Calculated properties

ωB97M-V/SMD//B3LYP-D4 run on transition state of the first step in aqueous-phase Al-O cleavage of the Al2O3 model compound AlF2(H2O)-OAl(OH)2(H2O) by HF plus H3O⁺, 3 further explicit waters, etchant at 1 mol/L, its parts already together, a path on which the metal first binds the new group; at this point: Al-F forms finished: WBI of the Al–O bond to the leaving group = 0.45, partial charge on the central Al from IAO population analysis = 1.65 e, partial charge on the leaving oxygen from intrinsic atomic orbital analysis = -0.89 e, Wiberg index for the partially formed Al-F bond = 0.11
ωB97M-V/SMD//B3LYP-D4 run on third transition state in the aqueous cleavage of the Al-O bond of [Al(OH)3-OSi(OH)3]⁻ (a cluster model of a silicate of Al) by H2O2 (keeping its O-O bond), 3 further explicit waters, etchant at 1 mol/L, a path on which the metal first binds the new group; at this point: Al-O breaks finished: WBI of the Al–O bond to the leaving group = 0.15, partial charge on the central Al from IAO population analysis = 1.47 e, partial charge on the leaving oxygen from intrinsic atomic orbital analysis = -0.88 e
ωB97M-V/SMD//B3LYP-D4 run on second intermediate in the aqueous cleavage of the Al-O bond of Al(OH)2(H2O)-OSi(OH)3 (a cluster model of a silicate of Al) by acetic acid, 3 further explicit waters, etchant at 1 mol/L, a path on which the metal first binds the new group; at this point: with the bond whole and a new group other than water on the metal finished: WBI of the Al–O bond to the leaving group = 0.33, partial charge on the central Al from IAO population analysis = 1.50 e, partial charge on the leaving oxygen from intrinsic atomic orbital analysis = -0.88 e
ωB97M-V/SMD//B3LYP-D4 run on first transition state in the aqueous cleavage of the Al-O bond of [Al(OH)3-OSi(OH)3]⁻ (a cluster model of a silicate of Al) by F⁻, 3 further explicit waters, etchant at 1 mol/L, a path on which the metal first binds the new group; at this point: Al-F forms (remark: continuum solvation is poor at so high a charge) finished: WBI of the Al–O bond to the leaving group = 0.54, partial charge on the central Al from IAO population analysis = 1.45 e, partial charge on the leaving oxygen from intrinsic atomic orbital analysis = -1.08 e, Wiberg index for the partially formed Al-F bond = 0.19
ωB97M-V/SMD//B3LYP-D4 run on the second transition state in the aqueous cleavage of the Al-O bond of Al(OH)2(H2O)-OAl(OH)2(H2O) (a cluster model of Al2O3) by NH3, 3 further explicit waters, etchant at 1 mol/L, a path on which the metal first binds the new group; at this point: Al-O breaks finished: WBI of the Al–O bond to the leaving group = 0.12, partial charge on the central Al from IAO population analysis = 1.51 e, partial charge on the leaving oxygen from intrinsic atomic orbital analysis = -0.95 e
ωB97M-V/SMD//B3LYP-D4 run on second intermediate in the aqueous cleavage of the Al-O bond of Al(OH)2(H2O)-OSi(OH)3 (a cluster model of a silicate of Al) by HF2⁻, 3 further explicit waters, etchant at 1 mol/L, a path on which the metal first binds the new group; at this point: with the bond whole and a new group other than water on the metal finished: WBI of the Al–O bond to the leaving group = 0.58, partial charge on the central Al from IAO population analysis = 1.60 e, partial charge on the leaving oxygen from intrinsic atomic orbital analysis = -1.07 e
ωB97M-V/SMD//B3LYP-D4 run on first intermediate in the aqueous cleavage of the Al-O bond of [Al(OH)3-OSi(OH)3]⁻ (a cluster model of a silicate of Al) by HF2⁻, 3 further explicit waters, etchant at 1 mol/L, a path on which the metal first binds the new group; at this point: with the bond whole and a new group other than water on the metal (remark: continuum solvation is poor at so high a charge) finished: WBI of the Al–O bond to the leaving group = 0.58, partial charge on the central Al from IAO population analysis = 1.56 e, partial charge on the leaving oxygen from intrinsic atomic orbital analysis = -1.07 e, Wiberg bond order of the new Al–F bond = 0.55
ωB97M-V/SMD//B3LYP-D4 run on first intermediate in the aqueous cleavage of the Al-O bond of Al(OH)2(H2O)-OSi(OH)3 (a cluster model of a silicate of Al) by H3PO4, 3 further explicit waters, etchant at 1 mol/L, a path on which the metal first binds the new group; at this point: with the bond whole and a new group other than water on the metal finished: WBI of the Al–O bond to the leaving group = 0.56, partial charge on the central Al from IAO population analysis = 1.51 e, partial charge on the leaving oxygen from intrinsic atomic orbital analysis = -1.07 e